First-principles data

r²SCAN run on orthorhombic Ce2UN4 (Pbam, orthorhombic) finished: nearest neighbours (U–N) = 2.10 Å, nearest neighbours (Ce–N) = 2.38 Å
r²SCAN run on cubic BiIrS (P2_13, cubic) finished: nearest neighbours (Ir–S) = 2.46 Å, nearest neighbours (Bi–S) = 2.64 Å
r²SCAN run on orthorhombic Y3Mg2AgAu2In (Amm2, orthorhombic) finished: nearest neighbours (Mg–Ag) = 2.75 Å, nearest neighbours (Ag–In) = 2.84 Å, nearest neighbours (Mg–Au) = 2.91 Å, nearest neighbours (Y–Au) = 3.03 Å
r2SCAN+U run on trigonal CrPaZrO6 (P-31c, trigonal) finished: nearest neighbours (Cr–O) = 2.08 Å, nearest neighbours (Zr–O) = 2.11 Å, nearest neighbours (Pa–O) = 2.18 Å
r2SCAN+rVV10 run on Sr3Th2ZrP6 (C2/m) finished: nearest neighbours (Zr–P) = 2.75 Å, nearest neighbours (Th–P) = 2.89 Å, nearest neighbours (Sr–P) = 3.05 Å
r2SCAN+U run on PbAcPuO6 (P-31c) finished: nearest neighbours (Pu–O) = 2.01 Å, nearest neighbours (Ac–O) = 2.52 Å, nearest neighbours (Pb–O) = 2.57 Å
r2SCAN+rVV10 run on Rb3Ac3UTe8 (R-3m) finished: nearest neighbours (U–Te) = 3.11 Å, nearest neighbours (Ac–Te) = 3.32 Å, nearest neighbours (Rb–Te) = 3.65 Å
r2SCAN+rVV10 run on tetragonal AgGaSnTe4 (I-4, tetragonal) finished: nearest neighbours (Ga–Te) = 2.64 Å, nearest neighbours (Ag–Te) = 2.78 Å, nearest neighbours (Sn–Te) = 2.78 Å
r²SCAN run on triclinic La3CoCu (P-1, triclinic) finished: nearest neighbours (La–Co) = 2.41 Å, nearest neighbours (Cu–Cu) = 2.57 Å
r²SCAN run on tetragonal Ca8Sb4H2O (I4/mmm, tetragonal) finished: nearest neighbours (Ca–H) = 2.27 Å, nearest neighbours (Ca–O) = 2.32 Å, nearest neighbours (Sb–H) = 3.14 Å, nearest neighbours (Ca–Sb) = 3.15 Å
r²SCAN run on tetragonal BaPdZnIn2 (P4/nmm, tetragonal) finished: nearest neighbours (Pd–In) = 2.73 Å, nearest neighbours (Zn–In) = 2.80 Å, nearest neighbours (Ba–In) = 3.59 Å
r2SCAN+U run on monoclinic K2Mn3(AsO4)3 (C2/c, monoclinic) finished: nearest neighbours (As–O) = 1.67 Å, nearest neighbours (Mn–O) = 1.97 Å, nearest neighbours (K–O) = 2.57 Å
r²SCAN run on Ta2MnFe3 (R-3m) finished: nearest neighbours (Fe–Fe) = 2.41 Å, nearest neighbours (Mn–Fe) = 2.44 Å, nearest neighbours (Ta–Mn) = 2.83 Å
r²SCAN run on orthorhombic ordered Ga0.375Al0.625 (Cmmm, orthorhombic) finished: nearest neighbours (Ga–Al) = 2.80 Å, nearest neighbours (Al–Al) = 2.83 Å
r²SCAN run on orthorhombic Li8Pr7Ge10 (Cmmm, orthorhombic) finished: nearest neighbours (Ge–Ge) = 2.50 Å, nearest neighbours (Li–Ge) = 2.61 Å, nearest neighbours (Li–Li) = 2.61 Å, nearest neighbours (Pr–Ge) = 3.13 Å, nearest neighbours (Li–Pr) = 3.15 Å
r²SCAN run on La8Ga2Sn (C2/m) finished: nearest neighbours (La–Ga) = 3.14 Å, nearest neighbours (La–La) = 3.21 Å, nearest neighbours (La–Sn) = 3.35 Å
r²SCAN run on NbCr2Si6 (C222) finished: nearest neighbours (Cr–Si) = 2.43 Å, nearest neighbours (Si–Si) = 2.43 Å, nearest neighbours (Nb–Si) = 2.56 Å
r²SCAN run on Rh4ZnGa3 (R-3m) finished: nearest neighbours (Rh–Ga) = 2.56 Å, nearest neighbours (Rh–Zn) = 2.61 Å
r²SCAN run on orthorhombic Sc3InB4 (Pmmm, orthorhombic) finished: nearest neighbours (B–B) = 1.79 Å, nearest neighbours (Sc–B) = 2.50 Å, nearest neighbours (In–B) = 2.81 Å
r2SCAN+rVV10 run on monoclinic BaSiS3 (C2/c, monoclinic) finished: nearest neighbours (Si–S) = 2.07 Å, nearest neighbours (Ba–S) = 3.11 Å
r²SCAN run on ScMnPd2 (P4/mmm) finished: nearest neighbours (Mn–Pd) = 2.77 Å, nearest neighbours (Sc–Pd) = 2.77 Å
r2SCAN+rVV10 run on monoclinic BiIn2SnSe4 (P2/m, monoclinic) finished: nearest neighbours (Bi–Se) = 2.97 Å, nearest neighbours (In–Se) = 2.99 Å, nearest neighbours (Sn–Se) = 2.99 Å
r2SCAN+rVV10 run on CsHI3 (P-1) finished: nearest neighbours (H–I) = 1.75 Å, nearest neighbours (I–I) = 2.83 Å, nearest neighbours (Cs–I) = 3.82 Å
r²SCAN run on TmNiP (P63/mmc) finished: nearest neighbours (Ni–P) = 2.22 Å, nearest neighbours (Tm–Ni) = 2.87 Å, nearest neighbours (Tm–P) = 2.89 Å